* CH4N2S binding to [In(H2O)6]³⁺ in water (giving [In(CH4N2S)(H2O)5]³⁺ + H2O), ligand, in any protonation state: thiourea: r²SCAN-D4/SMD//B3LYP-D4 with no outer waters (remark: the same calculation in ωB97M-V/SMD missed its lab check; the method's mean absolute error on like measurements is 8.8 log units) log10 of the binding constant at 25 °C 2.2